Compound & Case & Theory & Remark & Bader charge of the attacked Se [e] & Bader charge of the leaving Se [e] & Bader charge of the molecule's S [e] & Bader charge of the transferred H [e] \\
\hline
GeSe2 (amorphous) & reaction Se-Se + H2S → Se-SH + H-Se of one molecule with one Se-Se bond, at one 2.34 Å bond picked for a low transition state, with the attacked Se bonded to 1 Se and 1 Ge, and the leaving Se to 1 Se and 1 Ge at an angle of 102° to the bond, at the transition state & r2SCAN+rVV10 & a learned potential made the glass; other bonds change too & -0.09 & -0.55 & -0.10 & 0.18 \\